Calculated properties

[HSE] regular O atom (as a self-trapping site) near the interface of amorphous Al2O3 on amorphous InGaZn4O7, site in the amorphous Al₂O₃ film, 1.8 Å off interface 1, CN = 2 (Al) (remark: one site in one model): net magnetic moment (spin only) in charge state 0 = 0.00 μB
[transition-state theory on RPBE//r2SCAN+rVV10] hydrogen-terminated silicon (111) with one Si-H bond per top-layer atom, etch step Br2(g) → Br (on a further Si) + Br (on a further Si), with the surface's Si-Si parted, and Si-H formed (the first reaction of Br2 near the Ge-Si back bond of (*Si)GeBr3), simulation cell of 1.15 nm² (remark: r2SCAN+rVV10 missed its lab check on barriers; another bond may react more easily): log₁₀[r(1 Torr, 25 °C)/s⁻¹] for reaction from the gas phase (r per free site) = -18.4, log₁₀[r(1 Torr, 250 °C)/s⁻¹] for reaction from the gas phase (r per free site) = -9.7, log₁₀[r(1 Torr, 600 °C)/s⁻¹] for reaction from the gas phase (r per free site) = -5.0